Simulation summary

LaPtAl (space group P-62m) by r2SCAN -> imaginary dielectric function ε_2 (interband only) at 0.5 eV 67, imaginary dielectric function ε_2 (interband only) at 0.75 eV 42, imaginary dielectric function ε_2 (interband only) at 1 eV 31, imaginary dielectric function ε_2 (interband only) at 1.25 eV 25, imaginary dielectric function ε_2 (interband only) at 1.5 eV 24, imaginary dielectric function ε_2 (interband only) at 2 eV 16
delafossite KErSe₂ by r2SCAN+rVV10 -> in-plane (ab) hole effective mass 0.49 mₑ, hole effective mass along the c axis 3.0 mₑ
indium tantalum selenide (InTaSe₄) (space group C2/m) by r2SCAN+rVV10 -> shortest Ta–Se distance 2.59 angstrom, shortest In–Se distance 2.67 angstrom
intermetallic MgZrCoRh (space group F-43m) by r2SCAN -> Zr 4d electron count per atom (filled states) 3.2, occupied Zr 4d band center relative to the Fermi level -2.36 eV, Co 3d electron count per atom (filled states) 7.9, occupied Co 3d band center relative to the Fermi level -1.64 eV, Rh 4d electron count per atom (filled states) 8.5, occupied Rh 4d band center relative to the Fermi level -2.71 eV
PtC10N2H8Cl4 (space group P-1) by r2SCAN+rVV10 shifted to the HSE06 gap -> refractive index in the long-wavelength limit 1.89, ion-clamped dielectric constant 3.58, n at 589 nm 1.95, birefringence in the long-wavelength limit 0.315, Δn(589 nm) 0.355, Abbe number V_d 20
TbCuSb2 (space group P4/nmm) by r2SCAN -> ρ 8.47 g/cm³
C₁₆H₁₃ClOS (space group Cc) by r2SCAN+rVV10 -> energy above the convex hull 191 meV per atom, energy of cohesion 5.09 eV/atom, ρ 1.47 g/cm³
B20 RuGe (space group P2₁3) by r2SCAN -> elastic constant C11 261 GPa, elastic constant C12 150 GPa, elastic constant C44 124 GPa
cobalt vanadium sulfide (CoVS₃) (space group P2₁/m) by r2SCAN+rVV10 -> electron effective mass along b 1.4 mₑ, conduction-band effective mass at 4° from [10−1] 1.4 mₑ, electron eff. mass (21° off the (100) normal) 4.7 mₑ
intermetallic La₂PdPtAu (space group P2₁/m) by r2SCAN -> density of states at the Fermi level with spin-orbit coupling 0.63 per eV per atom
strontium gallium germanide (Sr₃Ga₂Ge₂) (space group C2/m) by r2SCAN -> N(E_F) 0.37 per eV per atom
intermetallic VRuIrZn (space group F-43m) by r2SCAN -> enthalpy of formation -0.46 eV/atom
SrAlSbO5 (space group C2/c) by r2SCAN + SOC -> VB spin splitting 0.00 meV, α (VB spin splitting) 0.00 eV Å, conduction-band spin splitting 0.00 meV, coefficient α of the linear-in-k spin splitting in the conduction band 0.00 eV Å
ScIr₂SiB (space group I4mm) by r2SCAN -> elastic constant C11 393 GPa, elastic constant C12 181 GPa, elastic constant C13 127 GPa, elastic constant C33 340 GPa, elastic constant C44 102 GPa, elastic constant C66 189 GPa
Y8Ga3Te4S (space group R-3m) by r2SCAN+rVV10 -> absorption cross section per unit volume of a small sphere in water from 400 to 700 nm 17 μm²/μm³, absorption cross section per unit volume of a small sphere in water from 700 to 1350 nm 10 μm²/μm³
intermetallic Ni₂Pd (space group I4/mmm) by r2SCAN -> enthalpy of formation 0.04 eV/atom
gallium chromium plutonium oxide (Ga₂CrPuO₈) (space group Cmmm) by r2SCAN -> atomic volume 10.8 Å3/atom
Ba2PdAgSb2 (space group P-6m2) by r2SCAN+rVV10 -> average Bader volume per Ba atom 28.1 Å3, average Bader volume per Pd atom 27.3 Å3, average Bader volume per Ag atom 26.3 Å3, average Bader volume per Sb atom 36.5 Å3
Ba₂OsO₅(OH) (space group Cm) by r2SCAN -> enthalpy of formation -2.03 eV/atom
nickel aluminum chloride (NiAl₂Cl₈) (space group C2/c) by r2SCAN+U+rVV10 -> Weiss constant θ -0.58 K
rubidium lithium hafnium sulfide (RbLiHfS₃) (space group Cmcm) by r2SCAN + SOC -> VB spin splitting 0.00 meV, α (VB spin splitting) 0.00 eV Å, conduction-band spin splitting 0.00 meV, coefficient α of the linear-in-k spin splitting in the conduction band 0.00 eV Å
francium beryllium hydride (Fr₃BeH₅) (space group I4/mcm) by r2SCAN -> effective mass of electrons 0.76 mₑ
lutetium cobalt boride (Lu₄CoB₁₃) (space group P4/mnc) by r2SCAN -> Lu 5d partial density of states at the Fermi level per eV per Lu atom 0.29, Lu 4f partial density of states at the Fermi level per eV per Lu atom 0.010, Co 3d partial density of states at the Fermi level per eV per Co atom 0.99, B 2p partial density of states at the Fermi level per eV per B atom 0.13
rubidium yttrium neptunium sulfide (Rb₂YNpS₄) (space group P2/m) by r2SCAN+rVV10 -> enthalpy of formation -2.05 eV/atom